Computed values

r2SCAN+rVV10//rev-vdW-DF2 gives CH3O/θ-CuAl2(001), Al-terminated surface (slab cell with a surface area of 1.46 nm²) (remark: not checked against measurements; lies above a mixture of thinner and denser layers in rev-vdW-DF2) an average formation energy per adsorbate at a coverage of 4.1 nm⁻², relative to gas-phase CH4, H2O and H2 of -0.39 eV and an average formation energy per adsorbate at a coverage of 6.8 nm⁻², relative to gas-phase CH4, H2O and H2 of -0.36 eV. BEEF-vdW on rescaled rev-vdW-DF2 geometries predicts that C in place of one Co atom in the top plane of the ferromagnetic Co(0001) surface (C does not stay on-site when relaxed) (remark: the same calculation in rev-vdW-DF2 missed its lab check on pure metals) has a substitution energy E_sub with μ_C = E(CH4) − 2 E(H2) in the gas phase and μ_Co from FM bulk Co of 3.01 eV and a segregation energy relative to the equivalent site 4.0 Å below the surface (negative if this site is favored) of -0.71 eV. harmonic transition-state theory on rev-vdW-DF2 gives cyclo[CCCH2CHCHCHCHCH]* → cyclo[CCCH2CHCHCCHCH]* + H* on Al/Ir-terminated IrAl(110) (remark: this method missed its lab check on barriers) a log10 kf(200 °C) in s⁻¹ of 0.4, a log10 kf(300 °C) in s⁻¹ of 2.7, a log10 kf(400 °C) in s⁻¹ of 4.3 and a log10 of the reverse reaction rate per site in s⁻¹ at unit coverages and 300 °C of 3.0. transition-state theory on optB88-vdW//r2SCAN+rVV10 predicts that methoxo(methyl)bis(methylcyclopentadienyl)hafnium adsorbed on amorphous MoO3 slab with a surface OH density of 4.1 per nm², modeling the native oxide on molybdenum (in-plane cell area 1.46 nm²) (remark: not checked against measurements; a lower, reacted state exists; an electron probably moves on adsorption; one patch of a glass that a learned potential made) has an Arrhenius activation energy for molecular desorption (250 °C) of 1.25 eV, a log10 of the rate coefficient for molecular desorption in s⁻¹ at 150 °C of 4.2, a log10 of the rate coefficient for molecular desorption in s⁻¹ at 250 °C of 7.1, a log10 of the rate coefficient for molecular desorption in s⁻¹ at 350 °C of 9.0 and a log10 of the rate coefficient for molecular desorption in s⁻¹ at 450 °C of 10.4. r2SCAN-D4//ωB97X-D3(BJ) predicts that dissociative electron ionisation of an isolated InCl(NH2)2 molecule giving neutral In(NH2)2, Cl⁺ and 2 outgoing electrons (remark: not checked against measurements) has a thermochemical threshold Eth(0 K) of 16.98 eV. DFT-HSE06 predicts that interstitial H in amorphous In-Ga oxide (In:Ga = 1:5) (180-atom sample no. 8) (remark: a learned potential made the glass; not checked against measurements; the RPA puts such levels lower in energy) has a depth of the (+1/-1) level below the conduction band edge with each charge state at its most stable site and only the hydride counted at -1 of -0.48 eV and a +1/-1 transition level depth below the conduction band edge, from the global-minimum site of each charge state of -0.13 eV. r2SCAN+rVV10 gives dicobalt hexacarbonyl tert-butylacetylene adsorbed on a free monolayer of MoS2, with one top S in 16 missing (molecular adsorption, coverage 0.72 nm⁻²) a closest-contact distance between adsorbate H and surface S atoms not bonded to each other of 2.84 Å. DFT-r2SCAN predicts that Ti on Si's site next to interstitial O in 4H-SiC (P63mc) (4H polytype, charge 0, Cs symmetry, local vibrational mode: the highest of 2, an asymmetric C-O-Si stretch) (remark: the structure may be metastable in r2SCAN) has a fractional contribution of the defect's oxygen atom to the kinetic energy of the mode of 0.56, a squared amplitude of the normalized mass-weighted eigenvector on a C atom 1.40 Å from the defect O of 0.38, a squared amplitude of the normalized mass-weighted eigenvector on a Si atom 1.62 Å from the defect O of 0.03 and an inclination to the c axis of the motion of the oxygen atom in the defect of 10 °. r2SCAN+rVV10 predicts that wurtzite GaN with In on 16.7% of the cation sites ((0001) film at -1% biaxial strain, one quasi-random Ga40In8N48 cell) has a volume/cation of 23.51 Å3, a ratio of the c to the a lattice parameter of 1.651, an average internal structural parameter u of 0.3745 and an average in-plane normal stress, (σ1 + σ2)/2, tension positive of -4.3 GPa. r2SCAN+rVV10 predicts that the removal of one surface atom as SiCl(g) on Si(100)-(2×1), with one H on each dimer atom, after replacing 6.8 H per nm² by Cl (1.18 nm² cell) (remark: not checked against measurements; an upper bound) has an E_removal (easiest site found, any ligands from the surface) of 6.22 eV. LAK on r2SCAN geometries gives Zr-substituted In2O3 (Ia-3, 6.25% of the In sublattice, dopant concentration 1.9×10²¹ cm⁻³) (ordered array of neutral impurities, 6 nearest-neighbor O, pure host's r2SCAN lattice, local symmetry 2, spin-orbit coupling neglected) (remark: the same calculation in HSE06 missed its lab check; another form is close in energy, and other methods may prefer it) a Fermi energy measured from the top of the valence band of 3.676 eV, a shift of the absorption edge to higher energy of 1.786 eV, an optical m* for n-type carriers of 0.485 m0 and an unscreened plasma frequency of 2.33 eV. a collision-limit estimate on PBE0-D3(BJ) gives the gas-phase reaction W(CO)5(PF3) → W(CO)5 + PF3 (remark: not checked against measurements) a log10 of an upper bound on the high-pressure rate constant in s⁻¹ at 200 °C of -2.5, a log10 of an upper bound on the high-pressure rate constant in s⁻¹ at 300 °C of 1.0 and a log10 of an upper bound on the high-pressure rate constant in s⁻¹ at 400 °C of 3.6. transition-state theory on r2SCAN+rVV10 gives the reaction BuSH → SBu* + H* (by S-H scission; BuSH = butanethiol) on bare C54-TiSi2(001) (1.57 nm² cell, gas at 10 Pa) (remark: this method missed its lab check on sticking probabilities; assumes that the H is carried off; the slab has a lower form) a log10(net TOF / s⁻¹) at 150 °C, without competing reactions of 4.4, a log10(net TOF / s⁻¹) at 250 °C, without competing reactions of 4.4, a log10(net TOF / s⁻¹) at 350 °C, without competing reactions of 4.3 and a log10(net TOF / s⁻¹) at 450 °C, without competing reactions of 4.3. harmonic transition-state theory on rev-vdW-DF2 gives *HN(CH3)2 → *N(CH3)2 + *H over Mo(110) (remark: this method missed its lab check on barriers) a log10 kf(200 °C) in s⁻¹ of 6.0, a log10 kf(300 °C) in s⁻¹ of 7.2, a log10 kf(400 °C) in s⁻¹ of 8.0, a log10 of the reverse reaction rate per site in s⁻¹ at unit coverages and 300 °C of -0.5 and a log10 of the fraction of gas-phase collisions with the surface that lead to reaction at 300 °C of 0.0. ωB97M-V//ωB97X-D3(BJ) predicts that the dissociation of RhFCl2 into RhCl2 and F in the gas phase (remark: not checked against measurements) has a bond dissociation energy at 0 K of 2.73 eV. harmonic transition-state theory on r2SCAN+rVV10//rev-vdW-DF2 gives the reaction Co(tmeda)(CH3)Cl* → Co(tmeda)Cl* + CH3* on Al/Co-terminated CoAl(110) (tmeda: tetramethylethylenediamine) (remark: the same calculation in rev-vdW-DF2 missed its lab check on barriers; the energy of spin polarization is rev-vdW-DF2's; the slab's lower magnetic state isn't used) a log10 kf(200 °C) in s⁻¹ of 12.4, a log10 kf(300 °C) in s⁻¹ of 12.5, a log10 kf(400 °C) in s⁻¹ of 12.6 and a log10 of the reverse reaction rate per site in s⁻¹ at unit coverages and 300 °C of 5.1. r2SCAN+rVV10//rev-vdW-DF2 gives Si2H6* → 2 SiH3* on O-precovered Ru(0001) (11.8 O/nm²) (slab cell with a surface area of 1.02 nm²) (remark: not checked against measurements; it may split as it lands) a ΔEr (each adsorbed species calculated separately) of -1.57 eV. r2SCAN+rVV10 gives the etch step (*O)3Si(CH3) + HF(g) → (*O)3SiF + CH4(g) (HF replacing CH3) on hydroxylated α-cristobalite SiO2(101) (4.9 OH/nm², single silanols) (A_cell = 1.63 nm²) (remark: charges from the smooth valence density) an AIM atomic charge of the reacting Si at the TS geometry of 3.20 e, an AIM atomic charge of the reacting C at the TS geometry of -0.78 e, an AIM atomic charge of the reacting F at the TS geometry of -0.80 e and an AIM atomic charge of the reacting H at the TS geometry of 0.45 e. HSE06 band edges on the r2SCAN+rVV10 line-up predicts that wurtzite AlN(0001) sandwiched between short-circuited Ti(0001) electrodes (8 cation planes thick, hcp Ti strained to fit the film, single domain) (remark: this method missed its lab check; the electrode is strained by up to 5.9%; an interface reacted) has an n-type Schottky barrier with polarisation pointing away from the interface of 2.19 eV, an n-type Schottky barrier with polarisation pointing towards the interface of 3.31 eV, a Φp (P pointing away from the interface) of 3.51 eV and a φBp at the interface where P points from the film into the electrode of 2.39 eV. binary-encounter-Bethe (BEB) theory on Hartree-Fock orbitals with an ωB97M-V threshold gives gaseous GeH2(NMe3) (name: dihydrido(trimethylamine)germanium) (remark: not checked against measurements) a σ_ion (total, electron impact, 8 eV) of 0.181 Å², a σ_ion (total, electron impact, 10 eV) of 1.04 Å², a σ_ion (total, electron impact, 12 eV) of 1.99 Å², a σ_ion (total, electron impact, 15 eV) of 3.55 Å², a σ_ion (total, electron impact, 20 eV) of 6.68 Å² and a σ_ion (total, electron impact, 30 eV) of 11.3 Å². ωB97M-V/C-PCM//B3LYP-D4 gives H3PO4-induced scission of the Ge–O linkage of Ge(OH)3-OH in the aqueous phase (microsolvated by 3 extra waters, 1 mol/L etchant, associative route) (remark: this method missed its lab check; the change with temperature is unreliable) a base-10 logarithm of the per-bond Eyring rate in s⁻¹ at 80 °C and an etchant concentration of 1 mol L⁻¹ of 7.4 and a base-10 logarithm of the per-bond Eyring rate in s⁻¹ at 160 °C and an etchant concentration of 1 mol L⁻¹ of 6.4. ωB97X-D3(BJ) gives gaseous GeI3⁺ (singlet, cation of: triiodogermyl radical) a harmonic frequency 1 of 6 (lowest to highest) of 68 cm⁻¹, a harmonic frequency 2 of 6 (lowest to highest) of 68 cm⁻¹, a harmonic frequency 3 of 6 (lowest to highest) of 102 cm⁻¹, a harmonic frequency 4 of 6 (lowest to highest) of 192 cm⁻¹, a harmonic frequency 5 of 6 (lowest to highest) of 352 cm⁻¹ and a harmonic frequency 6 of 6 (lowest to highest) of 353 cm⁻¹. ωB97M-V//ωB97X-D3(BJ) gives gaseous FeCp(SiH3)(CO)2 (name: dicarbonyl(cyclopentadienyl)(silyl)iron) a Fe(3d) character of the attached electron's orbital at the anion's equilibrium geometry of 55 %, a C(2p) character of the attached electron's orbital at the anion's equilibrium geometry of 24 %, a C(2s) character of the attached electron's orbital at the anion's equilibrium geometry of 11 %, a portion of the geometry-optimised anion's extra-electron orbital falling outside the shells occupied in the free atoms of 4 % and a √⟨r²⟩ of the excess-electron orbital at the anion's equilibrium structure of 1.7 Å. DFT-r2SCAN gives a Ga atom (with a share of the trapped electrons; neighbours O at 1.88, 1.90 and 1.92 Å; nearest metal Ga at 2.65 Å; 3.6 Å from the defect) at an O vacancy holding one H (charge -1; as H on metal; the missing O was bonded to 1 In and 2 Zn; nearest metals Zn at 1.9 Å, In at 2.2 Å, Zn at 2.4 Å, Ga at 3.0 Å and Zn at 3.5 Å) in amorphous-phase InGaZnO4 (remark: such values missed their lab check; a learned potential made the glass; metals trap two of the electrons, and in HSE06 such forms are almost never as stable as charge +1; the sign means little, as η is near 1) a ⁷¹Ga quadrupolar coupling constant C_Q of 19.5 MHz and an EFG tensor asymmetry of 0.94.